Calculated properties

(101) Au1 Mg4 Pd5 surface (P4/mmm), 12.6 Å slab
functional: SG4
N(E) within ~0.2 eV of E$_{F}$: 0.321 states/eV per atom